Computed values

Compound; Space group; System; Method; Remark; Result
rock-salt strontium monoxide; Fm-3m, no. 225; +2.25% uniaxial strain along [001]; SCAN; -; "elastic strain energy 5.029 meV/atom; uniaxial stress (tension positive) 3.264 GPa"
niobium monoarsenide; I41md, no. 109; +1.8% shear strain between [100] and [001]; revPBE0; -; "elastic strain energy 0.316 meV/atom; τ 1.186 GPa"
defect zinc-blende Si3P4; -; -1.5% biaxial strain in the (110) plane; vdW-DF; -; "elastic strain energy 4.773 meV/atom; mean in-plane normal stress in the tension-positive convention -2.560 GPa"
Cu3AsSe4; I-42m, no. 121; -0.8% uniaxial strain along [001]; hybrid DFT (HSE06); -; "elastic strain energy 0.192 meV/atom; uniaxial stress (tension positive) -0.357 GPa"
beta-HfBaP2O8; -; -1.5% biaxial strain in the (0001) plane; DFT (PBEsol); -; "elastic strain energy 4.780 meV/atom; mean in-plane normal stress in the tension-positive convention -3.477 GPa"
metallic silver; -; -1.5% biaxial strain in the (111) plane; optB88-vdW; doubtful; elastic strain energy 4.912 meV/atom
GaInSSe; R3m, no. 160; -3% biaxial strain in the (0001) plane, other dimensions held; r2SCAN+D4; -; "elastic strain energy 17.94 meV/atom; mean in-plane normal stress in the tension-positive convention -4.020 GPa"
In4P3As; P3m1, no. 156; +2.4% uniaxial strain along [0001]; vdW-DF3-opt2; -; "elastic strain energy 4.394 meV/atom; uniaxial stress (tension positive) 2.322 GPa"